Simulation summary

With DFT-HSE06, we obtain for a nearest-neighbor H_i–La_Hf pair in hafnium dioxide (Pca2_1) (in its lowest form at each charge) (remark: not checked against measurements) a lowest principal value of the elastic dipole (positive if it expands the crystal) (charge -2, Fermi level at the valence band top) of 15.1 eV, a middle principal value of the elastic dipole (positive if it expands the crystal) (charge -2, Fermi level at the valence band top) of 19.2 eV and a highest principal value of the elastic dipole (positive if it expands the crystal) (charge -2, Fermi level at the valence band top) of 33.3 eV.